Calculated properties

According to r2SCAN, monoclinic Sr2ScTaO6 in C2/m has a net magnetization of 0.00 Bohr magnetons per atom.